According to PBEsol, MgZn4Se5 (R3m) has a total (electronic + ionic) dielectric constant of 10.
According to PBEsol, InGaAl4P2As4 (Cm, #8) has a total (electronic + ionic) dielectric constant of 12.
According to r2SCAN+D4, Na3Ba2CaP2Sb (Amm2, #38) has a total (electronic + ionic) dielectric constant of 21.
According to r²SCAN, MgYScHfO6 (R3) (-1.2% biaxial strain in the (0001) plane) has a total (electronic + ionic) dielectric constant of 15.
According to r²SCAN, CaSnO3 (Pnma, #62) has a total (electronic + ionic) dielectric constant of 16. Experimentally, it has a static permittivity of 14 (ceramic).
At the PBEsol level, Rb2LiGaF6 (Fm-3m, #225) shows a total (electronic + ionic) dielectric constant of 10.
According to r2SCAN+D4, CdS (P4_2/mnm, #136) has a total (electronic + ionic) dielectric constant of 8. In the lab, CdS (wurtzite, P63mc) shows a static permittivity of 9.12 (one of two values listed).
According to PBEsol, Ca2MgSe3 (P-3m1, #164) has a total (electronic + ionic) dielectric constant of 14.
According to PBEsol, BaAgIBr2 (C2/m, #12) has a total (electronic + ionic) dielectric constant of 8.
At the r²SCAN level, Na2MgSnBr6 (R3) shows a total (electronic + ionic) dielectric constant of 14.
According to PBEsol, CsScS2O8 (P-3m1) has a total (electronic + ionic) dielectric constant of 8.
At the r²SCAN level, chalcopyrite MgSiP2 (I-42d) (+0.75% shear strain between [100] and [001]) shows a total (electronic + ionic) dielectric constant of 10.